{"formula": "Ru(0001), with a full layer of H in fcc hollows", "case": "C atom (in a molecule with no bond to the surface; bonded to 3 C) of intact adsorbed benzaldehyde, coverage 0.99 per nm²", "xc": "r2SCAN ΔSCF on r2SCAN+rVV10 geometries", "remark": "not checked against measurements; a charge-transfer final state, so the main line may lie higher", "core-level C 1s binding-energy shift (relative to C bonded to 3 C in gaseous benzaldehyde, after adding the adsorbate-free surface's work function) [eV]": -1.49, "final-state (screening) part of the C 1s shift (relative to C bonded to 3 C in gaseous benzaldehyde, after adding the adsorbate-free surface's work function) [eV]": -1.80}
{"formula": "β-phase Si3N4(0001) with F and NH densities of 6.0 and 6.0 per nm²", "case": "C atom (bonded to 3 H and C; 1.6 Å above the adsorbate-free surface's top heavy atom) of intact adsorbed AlEt3, at a coverage of 0.67/nm²", "xc": "PBEsol ΔSCF on r2SCAN+rVV10 geometries", "remark": "not checked against measurements; at best metastable, as a reacted form is lower", "C 1s chemical shift ΔEb against C with 3 H and one C as neighbours in a free triethylaluminium (TEAl) molecule [eV]": -1.00}
{"formula": "gaseous 1-methylcyclopentadiene (MeCpH)", "case": "C atom (bonded to 2 H and 2 C), free gas-phase molecule", "xc": "all-electron r2SCAN ΔSCF on r2SCAN+rVV10 geometries", "XPS chemical shift of C 1s vs. C bonded to 4 H in CH4(g) [eV]": -0.12}
{"formula": "bare Cu(111)", "case": "C atom (bonded to H and 2 C) of intact adsorbed 2,2,6,6-tetramethyl-3,5-heptanedione (enol), coverage 0.67 per nm²", "xc": "r2SCAN ΔSCF on r2SCAN+rVV10 geometries", "remark": "not checked against measurements", "core-level C 1s binding-energy shift (relative to C bonded to H and 2 C in gaseous Hthd, after adding the adsorbate-free surface's work function) [eV]": -0.54, "initial-state part of the C 1s shift (relative to C bonded to H and 2 C in gaseous Hthd, after adding the adsorbate-free surface's work function) [eV]": 1.26, "final-state (screening) part of the C 1s shift (relative to C bonded to H and 2 C in gaseous Hthd, after adding the adsorbate-free surface's work function) [eV]": -1.80}
{"formula": "α-cristobalite SiO2(101) with 2.4 OSiMe3 and 2.4 OH per nm²", "case": "C atom (in C5H5F3O2; bonded to 2 C and O) of reacted trifluoroacetylacetone (enol) (turned into C6H8F3O2 (with CH3 from the slab, on Si)), coverage 0.61 per nm²", "xc": "PBEsol ΔSCF on r2SCAN+rVV10 geometries", "remark": "not checked against measurements; one of several forms of this termination; other products may be lower", "core-level C 1s binding-energy shift (relative to C bonded to O and 2 C in gaseous Htfac, 1.31, 1.38 and 1.48 Å from its heavy neighbours) [eV]": -2.29}
{"formula": "HfO2(-111) (monoclinic, hydroxylated, 2.3 terminal OH nm⁻² + 2.3 bridging OH nm⁻²)", "case": "C atom (in C9H17HfN2O3; bonded to H, 2 C and Hf; one of 5 alike) of the adsorbed product of the step O-Hf(C5H5)(NMe2)2* + O3 → O-Hf(C5H5)(NMe2)(NMeCH2-OOOH)* (earlier: HfCp(NMe2)3 binds at O-H and loses NMe2 as HNMe2), at a coverage of 0.76/nm²", "xc": "HSE06 ΔSCF on r2SCAN+rVV10 geometries", "remark": "not checked against measurements; the product may have lower forms", "C 1s binding energy shift relative to C bonded to H, 2 C and Hf in gas-phase HfCp(NMe2)3 [eV]": -0.25}
{"formula": "clean InP(110)", "case": "C atom (bonded to 3 H and N; one of 2 alike) of intact adsorbed SiMe3(NMe2), at a coverage of 0.68/nm²", "xc": "HSE06 ΔSCF on r2SCAN+rVV10 geometries", "remark": "not checked against measurements", "ΔBE(C 1s) vs. C bonded to 3 H and 1 N in Me3SiNMe2(g) [eV]": -0.62}
{"formula": "clean Mo(110) surface", "case": "C atom (bonded to 3 H and Si; one of 3 alike) of intact adsorbed SiMe3(OMe), at a coverage of 0.89/nm²", "xc": "PBEsol ΔSCF on r2SCAN+rVV10 geometries", "remark": "not checked against measurements; the hole is probably overscreened in this small cell; a charge-transfer final state, so the main line may lie higher", "core-level C 1s binding-energy shift (relative to C bonded to 3 H and Si in gaseous SiMe3(OMe), after adding the adsorbate-free surface's work function) [eV]": 0.19}